Computed values

Formula; Space group; Case; Theory; Remark; Result
silver(I) metaphosphate; C2/m; in the AgAsO3 lattice; r²SCAN50; -; calculated electronic band gap 5.53 eV
SnKFI2; P2_1/m; -1.5% equibiaxial strain in (001); Hartree-Fock; -; calculated minimum vertical band gap 8.667 eV
Zr2HfY; Cmmm; -; PET-MAD-S 1.6 (machine-learned potential); -; compression modulus 63 GPa
CaZn2As2; P-3m1; -3% biaxial strain in the (0001) plane; DFT-PBEsol; -; "directionally averaged hole effective mass (harmonic mean) 0.152 m_0; elastic strain energy 19.77 meV/atom; avg. in-plane stress (+ = tension) -5.320 GPa"
Ba3PtO4; I4/mmm; -; DFT-r2SCAN; -; "unit-cell parameter a 6.400 Å; lattice parameter c 7.114 Å; ρ 7.650 g cm⁻³; mean NN distance 2.309 Å; shortest Pt nearest-neighbour distance 2.043 Å; longest Pt bond length in the first coordination shell 2.043 Å"
hexagonal zinc(II) sulfide; -; [1-100], [0001] shear strain component = +2.25%; DFT-HSE06; -; lowest zone-centre optic mode frequency (negative when imaginary) 72.58 1/cm
Cu4SnIn; F-43m; -; HISS; -; lowest zone-centre optic mode frequency (negative when imaginary) 62.22 1/cm
AlCoMn2; F-43m; -; r²SCAN+rVV10; doubtful: the run may have ended in a false, metastable or unconverged electronic or spin state; maximum spin magnetic moment on a single atom 3.656 μB
GaNi6Nb; P-6m2; -; SevenNet-l3i5 (machine-learned potential); -; E_form -0.29 eV/atom
BiInO2; C2/m; -; DFT-PBEsol; -; O-site bond length averaged over the 4 nearest neighbours 2.251 Å
CaSr2Te3; P-3m1; -; DFT-PBEsol; -; "c13 26.63 GPa; c33 58.95 GPa; c44 31.06 GPa; VRH Poisson's ratio 0.245; aggregate compressional wave velocity VP 3.752 km s⁻¹; transverse wave speed cT in a polycrystalline solid 2.181 km s⁻¹"
YRbK2I6; R3; -; GW (G₀W₀@r²SCAN); -; calculated electronic band gap 6.23 eV
Zn3Ni2CoZr3; P-62m; -; DFT-HSE06; -; mean atomic volume 15.7 Å^3/atom
ZnCdMg2O4; Pmmm; -; RPA@r²SCAN; doubtful: it includes the strain energy of another functional's geometry; E_form -2.17 eV/atom
Al5PtTi; P4/mmm; -; DFT-PBEsol; without LO-TO splitting; highest optical phonon frequency at Γ 347 1/cm
CdBeGe2As4; I-4; -; DFT-r2SCAN; -; E_form -0.16 eV/atom
Ru2PbO6; P-31m; -; DFT-HSE06; -; mean atomic volume 13.3 Å^3/atom
Rb3CsI8; Cm; -; DFT-PBEsol; doubtful; "orientationally averaged electronic relative permittivity εr,∞ 6.596; long-wavelength refractive index n∞ averaged over polarisation directions 2.568"
MoFr2OI5; I4mm; -1.5% strain applied along the [110] axis; LAK; not the ground state; magnetization M 0.11 μB/atom
NiRuHfSi2; I-4m2; -; RPA@PBEsol; doubtful: it includes the strain energy of another functional's geometry; E_form -0.64 eV/atom
indium(II) telluride; R3m; -1.5% equibiaxial strain in (0001); r²SCAN+D4; -; "elastic strain energy 3.643 meV/atom; avg. in-plane stress (+ = tension) -1.054 GPa"
RhSrO6I; P312; -; BLYP; -; compression modulus 77 GPa
KRbMg2Sb2; P4mm; -; DFT-r2SCAN; -; "orientationally averaged electronic relative permittivity εr,∞ 6.551; long-wavelength refractive index n∞ averaged over polarisation directions 2.559"
Ti5VNiPd; Pmm2; +1.5% biaxial strain in the (100) plane; DFT-PBEsol; without LO-TO splitting; highest optical phonon frequency at Γ 316 1/cm
VRbCl6; F-43m; -; DFT-PBEsol; -; mean atomic volume 28.9 Å^3/atom
Au5AgPt2; I4/mmm; [110] axis strained by -3%, remaining dimensions unchanged; DFT-r2SCAN; without LO-TO splitting; highest optical phonon frequency at Γ 183 1/cm
ZnIrCa; Imma; -; N12; -; mean atomic volume 17.7 Å^3/atom
Rb4LiH5; R-3m; -; GW (G₀W₀@r²SCAN); -; calculated minimum vertical band gap 5.265 eV
WGe; P2_13; [111] axis strained by -4.5%, remaining dimensions unchanged; LDA+SOC; -; average DOS within approximately ±0.2 eV of the Fermi level 0.588 states/eV per atom
Al2Mn; P4/mmm; -; DFT-r2SCAN; -; mean atomic volume 16.3 Å^3/atom
HfRuIrIn; F-43m; -; PET-OMAD-S (machine-learned potential); without LO-TO splitting; highest optical phonon frequency at Γ 197 1/cm
Ni6Ge2Si; P-6; -; DFT-PBEsol; -; "lowest zone-centre optic mode frequency (negative when imaginary) 90.88 1/cm; ab-plane electron-phonon resistivity at room temperature 16.57 uOhm cm; phonon-limited resistivity along the c axis at room temperature 11.29 uOhm cm; electron-phonon coupling constant λ 0.202; electron mean free path at room temperature 11.97 nm"